Computed values

Calculations on orthorhombic strontium metaborate (SrB2O4) in Pbcn with r2SCAN+U, at the ground state's structure yield an estimated EC − E_5d(Ce³⁺) of 1.01 eV.

Calculations on orthorhombic lanthanum(III) tungstate (La2W3O12) in Pbcn with r²SCAN yield a magnetization M of 0.00 μB/atom.

Calculations on orthorhombic Y3AlO6 in Cmc21 with HSE yield a calculated smallest direct gap of 6.24 eV, a ρ_calc of 4.98 g/cc and an energy above the convex hull of competing phases of 18 meV/atom.

With r²SCAN, we obtain for rhombohedral MnCo2Ga4 (01-15) in R-3m (remark: on (01−15), next to Co) a r2SCAN dissociative adsorption energy of H2 (adjacent fragments) of -0.60 eV.